When Ca2CrO2Cl2 (I4/mmm) is calculated with MS2 (remark: not the ground state), the largest spin moment on one atom is 3.510 μB.